r2SCAN gives MgZn3O4 [I-42m] (+1% uniaxial strain along [100], other dimensions held) a mean distance to the closest neighbouring atom of 1.973 Å, a shortest Mg nearest-neighbour distance of 1.967 Å and a longest Mg–X distance (X = first-shell neighbor) of 1.967 Å.
r2SCAN gives monoclinic Sc₂NbSiO₇ [#8] (on the lattice of Sc2NbVO7) a mean distance to the closest neighbouring atom of 1.829 Å and a mean distance between the silicon site and the 5 closest atoms of 1.858 Å.
r2SCAN predicts that Ca3Al4Zn2 [P-62m] (on the lattice of Ca3Al4Sn2) has a mean distance to the closest neighbouring atom of 2.956 Å and a mean distance between the zinc site and the 9 closest atoms of 3.073 Å.
r2SCAN predicts that L10 NiFe (+1.5% biaxial strain in the (110) plane, other dimensions held) has a mean distance to the closest neighbouring atom of 2.524 Å, a shortest Ni nearest-neighbour distance of 2.524 Å and a longest Ni–X distance (X = first-shell neighbor) of 2.543 Å.
r2SCAN predicts that RbMgAgTe2 [I-4m2] (on the lattice of CsMgAgTe2) has a mean distance to the closest neighbouring atom of 3.095 Å and a mean distance between the rubidium site and the 8 closest atoms of 3.976 Å.
r2SCAN+D3(BJ) predicts that trigonal InGa₃Te₂S₂ [#156] (+1.12% shear strain between [1-100] and [11-20]) has a mean distance to the closest neighbouring atom of 2.511 Å, a shortest In nearest-neighbour distance of 2.607 Å and a longest In–X distance (X = first-shell neighbor) of 2.761 Å.
rev-vdW-DF2 predicts that hexagonal zinc sulphide (ZnS) [#180] (remark: doubtful) has a mean distance to the closest neighbouring atom of 2.376 Å.
r2SCAN gives orthorhombic RbO₂Cl [#63] (+3.6% shear strain between [001] and [100]) a mean distance to the closest neighbouring atom of 1.913 Å, a shortest Cl nearest-neighbour distance of 1.573 Å and a longest Cl–X distance (X = first-shell neighbor) of 1.573 Å.